Calculated properties

| compound | symmetry | case | theory | remark | result | measured |
|---|---|---|---|---|---|---|
| YInO3 | Pnma | - | optB86b-vdW | - | calculated direct gap E_g,dir 2.830 eV | - |
| RbYS2 | R-3m | - | HSE06 | - | calculated direct gap E_g,dir 4.013 eV | - |
| SrPbTi2O6 | Pmm2, no. 25 | keeping the CaPbTi2O6 lattice | LAK | - | calculated direct gap E_g,dir 3.522 eV | - |
| β-strontium cyanamide | - | at a pressure of 2 GPa | PBEsol | - | calculated direct gap E_g,dir 4.230 eV | - |
| Rb2KTlI4 | P2/m, no. 10 | - | HSE06 | - | calculated direct gap E_g,dir 4.318 eV | - |
| Al3P2As | Imm2, no. 44 | at a pressure of 2 GPa | HSE06 | - | calculated direct gap E_g,dir 2.252 eV | - |
| KLi5Bi2 | P3m1 | - | HSE06 | - | calculated direct gap E_g,dir 0.393 eV | - |
| BAl6P6As | R3m | - | B3LYP | - | calculated direct gap E_g,dir 1.879 eV | - |
| SrPtTeO6 | P312, no. 149 | biaxially strained by -4.5% in the (0001) plane, cell otherwise fixed | r2SCANh+SOC | - | calculated direct gap E_g,dir 4.164 eV | - |
| SrIr2P2 | P3221 | - | PBEsol+U | - | calculated direct gap E_g,dir 0.373 eV | - |
| Ga4NP2As | P-4m2 | - | HSE06 | - | calculated direct gap E_g,dir 1.084 eV | - |
| Al4AsBi3 | P-43m, no. 215 | - | HSE06 | - | calculated direct gap E_g,dir 0.587 eV | - |
| MgBePH | P3m1, no. 156 | - | TASK | - | calculated direct gap E_g,dir 4.096 eV | - |
| SrCrO4 (strontium chromate) | I41/amd, no. 141 | keeping the CaCrO4 lattice | HSE06 | - | calculated direct gap E_g,dir 3.708 eV | - |
| Sr2SeTe | R-3m, no. 166 | - | HSE06 | - | calculated direct gap E_g,dir 3.251 eV | - |
| Ba6S5Te | C2/m, no. 12 | +4.5% [001]/[010] shear strain | LDA | - | calculated direct gap E_g,dir 1.853 eV | - |
| MgPb2Se3 | P-3m1, no. 164 | under biaxial strain of +1.2% in the (0001) plane | B3LYP | - | calculated direct gap E_g,dir 1.480 eV | - |
| BiBr3 (bismuth tribromide) | C2/m, no. 12 | - | PBE0 | - | calculated direct gap E_g,dir 4.157 eV | - |
| CsKBe2Br6 | Cm, no. 8 | under biaxial strain of -0.75% in the (100) plane | mBEEF | - | calculated direct gap E_g,dir 5.367 eV | - |
| Au2B2STe2Se | C2, no. 5 | - | TPSSh | - | calculated direct gap E_g,dir 1.194 eV | - |
| GaAl2P2As | I-4m2, no. 119 | +1.5% axial strain in the [110] direction | HSE06 | - | calculated direct gap E_g,dir 2.435 eV | - |
| Li2RaGeSe4 | I-42m, no. 121 | under biaxial strain of +1.6% in the (001) plane | B3PW91 | - | calculated direct gap E_g,dir 2.835 eV; E(ε) − E(0) 2.433 meV per atom; mean in-plane normal stress in the tension-positive convention 0.944 GPa | - |
| Ag2HgSiO4 | Pmn21 | - | HSE06 | - | calculated direct gap E_g,dir 1.433 eV | - |
| Hf2SnS3Se3 | R3 | - | HSE06 | - | calculated direct gap E_g,dir 1.663 eV; hole conductivity effective mass (directional harmonic mean) 0.344 m_0 | - |
| LiF (lithium fluoride) | I4/mmm, no. 139 | - | HISS | - | calculated direct gap E_g,dir 10.57 eV | LiF (Fm-3m): band gap = 14.0 eV (approximate value) |
| Cd3S2Te | P3m1, no. 156 | - | HSEsol | - | calculated direct gap E_g,dir 0.632 eV | - |
| TlGaF4 | P4/mmm, no. 123 | keeping the CsGaF4 lattice | HSE06 | doubtful: two programs disagree under PBEsol | calculated direct gap E_g,dir 5.869 eV | - |
| GaTaO4 (gallium tantalate) | C2/m, no. 12 | keeping the InTaO4 lattice | DD-PBE0 | - | calculated direct gap E_g,dir 6.120 eV | - |
| GeSi6C7 | R3m, no. 160 | - | HSE06 | - | calculated direct gap E_g,dir 4.100 eV | - |
| Pb2TiF8 | C2/m, no. 12 | - | HSE06 | - | calculated direct gap E_g,dir 4.421 eV | - |
| AlB2N3 | P-4m2, no. 115 | under biaxial strain of +1.5% in the (001) plane | LDA | - | calculated direct gap E_g,dir 3.107 eV | - |
| Zn2SnSiN4 | Pm, no. 6 | - | HSE12 | - | calculated direct gap E_g,dir 1.555 eV | - |